Computed values

| Formula | System | Method | Si–Ge(leaving group) Wiberg bond index | Charge of the central Si in Knizia's intrinsic atomic orbital scheme [e] | Leaving-germanium IAO charge [e] | Bond order (Wiberg) of the nascent Si–O bond |
|---|---|---|---|---|---|---|
| first transition state in the aqueous oxidation of the Si-Ge bond of Si(OH)2-Ge on an edge of a ten-atom cage cut from silicon and capped with H, as on a (100) face, with Si elsewhere (a cluster model of SiGe) by HO2⁻ | 3 further explicit waters, etchant at 1 mol/L, multistep oxidation; at this point: Si-O forms | ωB97M-V/SMD//B3LYP-D4 | 0.85 | 1.19 | -0.17 | 0.13 |